Within HSE06, Br6 Ca1 Li2 Mg1 (space group R3) is found to have a theoretical band gap of 5.63 eV.

Bi3 Ga1 Mn2 (space group P$\bar{4}$m2) was studied in r²SCAN, where its formation energy equals 0.13 eV per atom.

Au2 Cu1 La1 (space group I4/mmm) was studied in r²SCAN, where its volume equals 21.5 Å³ per atom.

Within r2SCAN+D3(BJ)-ATM, Cs2KRbAu2P2 (space group Pm) is found to have a volume of 31.7 Å³ per atom.